We ran PBEsol on neutral Cu in an interstitial position (Cuᵢ) in silicon (Si) (#141) (under -0.8% of biaxial strain in the (001) plane, 32-atom cell) and found that its maximum host-atom displacement Δr_max is 0.073 Å. We ran PBEsol on the (11-20) surface of TaSiC2 (P3m1) (6.4 Å film) and found that its computed minimum direct energy gap is 0.251 eV.